HSE06 gives a La-for-Zr substitution paired with a vacant O site in m-zirconia (charge -2, spin 1/2, on the O site with 3 Zr at a mean 2.09 Å, about C1 symmetry, nucleus: O with 4 Zr at 2.15 to 2.25 Å, 2.2 Å from the atom with the most spin) a ¹⁷O isotropic hyperfine coupling constant of -0.01 MHz, an anisotropic ¹⁷O hyperfine coupling constant b (A∥ = a + 2b) of -4.72 MHz, a ¹⁷O CQ of 0.22 MHz, an EFG asymmetry parameter η of 0.36, a site spin magnetisation (Voronoi-cell integration) of 0.057 electrons and a net p-electron spin within the atom's projector augmented-wave sphere of 0.010 electrons.
DD-PBE0 on HSE06 geometries predicts that an Ag-for-Hf substitution in HZO (Pc, #7) (polar orthorhombic phase, Hf and Zr in alternate (001) planes, charge +1, spin 1, about C1 symmetry, nucleus: O with 2 Zr at 2.18 to 2.27 Å, 1 Hf at 2.24 Å, 1 O at 2.35 Å and 1 Ag at 2.52 Å, with the most spin) (remark: a lower, rearranged state exists) has a ¹⁷O isotropic hyperfine coupling constant of -21.4 MHz, an anisotropic ¹⁷O hyperfine coupling constant b (A∥ = a + 2b) of -55.5 MHz, a ¹⁷O CQ of -12.4 MHz and a site spin magnetisation (Voronoi-cell integration) of 0.713 electrons.
r2SCAN on HSE06 geometries gives Ga on Mg's site next to Sc on Mg's site in MgO (Fm-3m) (charge -1, spin 1/2, about C2v symmetry, nucleus: O with 5 Mg at 1.96 to 2.15 Å, 3.64 Å from the atom with the most spin, mean of 2 alike) (remark: in a test radical the isotropic part was over 25% off the all-electron value) a ¹⁷O isotropic hyperfine coupling constant of -29.8 MHz and an anisotropic ¹⁷O hyperfine coupling constant b (A∥ = a + 2b) of -3.35 MHz.
PBEsol on HSE06 geometries gives Ti on Hf's site next to interstitial Li in monoclinic HfO2 (P21/c) (charge -1, spin 1, about C1 symmetry, nucleus: O with 2 Hf at 2.00 to 2.02 Å and 1 Ti at 2.09 Å, 2.09 Å from the atom with the most spin) a ¹⁷O isotropic hyperfine coupling constant of 1.80 MHz, an anisotropic ¹⁷O hyperfine coupling constant b (A∥ = a + 2b) of -0.82 MHz, a ¹⁷O CQ of -0.24 MHz and a site spin magnetisation (Voronoi-cell integration) of 0.021 electrons.
PBEsol on HSE06 geometries gives an In-for-Sn substitution in tetragonal rutile tin dioxide (charge 0, spin 1/2, about Cs symmetry, nucleus: O with 2 Sn at 2.15 to 2.17 Å and 1 In at 2.29 Å, with the most spin) a ¹⁷O isotropic hyperfine coupling constant of -15.1 MHz, an anisotropic ¹⁷O hyperfine coupling constant b (A∥ = a + 2b) of -58.7 MHz, a ¹⁷O CQ of -2.25 MHz and a site spin magnetisation (Voronoi-cell integration) of 0.413 electrons.
r2SCAN on HSE06 geometries predicts that F on O's site next to La on Hf's site in HfSiO4 (I41/amd) (charge -1, spin 1/2, about Cs symmetry, nucleus: O with 1 Si at 1.65 Å and 2 Hf at 2.08 to 2.27 Å, 1.65 Å from the atom with the most spin, mean of 2 alike) (remark: this charge is never the stable one; in a test radical the isotropic part was over 25% off the all-electron value) has a ¹⁷O isotropic hyperfine coupling constant of -58.5 MHz and an anisotropic ¹⁷O hyperfine coupling constant b (A∥ = a + 2b) of -8.17 MHz.
DD-PBE0 on HSE06 geometries gives a Fe-for-Ga substitution paired with a Sn-for-Ga substitution in monoclinic gallium oxide (charge +1, spin 5/2, on the Ga site with 6 O at a mean 2.00 Å and the Ga site with 6 O at a mean 2.00 Å, about C1 symmetry, nucleus: O with 2 Ga at 1.84 Å and 1 Fe at 1.93 Å, 1.93 Å from the atom with the most spin) a ¹⁷O isotropic hyperfine coupling constant of -16.3 MHz, an anisotropic ¹⁷O hyperfine coupling constant b (A∥ = a + 2b) of -2.00 MHz, a ¹⁷O CQ of 5.74 MHz and a site spin magnetisation (Voronoi-cell integration) of 0.123 electrons.
DD-PBE0 on HSE06 geometries gives a S-for-O substitution paired with a vacant O site in α-quartz silica (P3₂21, #154) (charge +1, spin 1/2, about C1 symmetry, nucleus: O with 2 Si at 1.61 to 1.63 Å, 1.63 Å from the atom with the most spin) (remark: this charge is never the stable one) a ¹⁷O isotropic hyperfine coupling constant of -37.5 MHz, an anisotropic ¹⁷O hyperfine coupling constant b (A∥ = a + 2b) of -11.7 MHz, a ¹⁷O CQ of -4.94 MHz and a site spin magnetisation (Voronoi-cell integration) of 0.066 electrons.
PBEsol on HSE06 geometries gives a Ga-for-Al substitution paired with a native O interstitial in α-alumina (R3̄c, #167) (charge +1, spin 1/2, about C1 symmetry, nucleus: O with 1 O at 1.32 Å and 1 Al at 1.77 Å, part of the defect and with the most spin) a ¹⁷O isotropic hyperfine coupling constant of -18.2 MHz, an anisotropic ¹⁷O hyperfine coupling constant b (A∥ = a + 2b) of -79.8 MHz, a ¹⁷O CQ of 14.0 MHz and a site spin magnetisation (Voronoi-cell integration) of 0.437 electrons.
PBEsol on HSE06 geometries predicts that Sc on La's site in hexagonal La2O3 (P-3m1) (charge -1, spin 1/2, about Cs symmetry, nucleus: O with 4 La at 2.32 to 2.43 Å, 2.34 Å from the atom with the most spin, mean of 2 alike) (remark: the cell is far too small for this state) has a ¹⁷O isotropic hyperfine coupling constant of 0.05 MHz, an anisotropic ¹⁷O hyperfine coupling constant b (A∥ = a + 2b) of -2.77 MHz, a ¹⁷O CQ of 0.79 MHz and a site spin magnetisation (Voronoi-cell integration) of 0.059 electrons.
r2SCAN on HSE06 geometries predicts that Ti on Ge's site in alpha-quartz GeO2 (P3121) (charge +1, spin 1/2, about C1 symmetry, nucleus: O with 1 Ge at 1.85 Å and 1 Ti at 1.99 Å, with the most spin) (remark: a lower, rearranged state exists; in a test radical the isotropic part was over 25% off the all-electron value) has a ¹⁷O isotropic hyperfine coupling constant of -86.6 MHz and an anisotropic ¹⁷O hyperfine coupling constant b (A∥ = a + 2b) of -111 MHz.
DD-PBE0 on HSE06 geometries predicts that a Ga-for-Al substitution paired with an O-for-N substitution in aluminum nitride (charge 0, spin 1/2, about Cs symmetry, nucleus: O with 3 Al at 1.81 to 1.83 Å, part of the defect, 2.51 Å from the atom with the most spin) (remark: this charge is never the stable one) has a ¹⁷O isotropic hyperfine coupling constant of -197 MHz, an anisotropic ¹⁷O hyperfine coupling constant b (A∥ = a + 2b) of -18.7 MHz, a ¹⁷O CQ of 3.14 MHz and a site spin magnetisation (Voronoi-cell integration) of 0.154 electrons.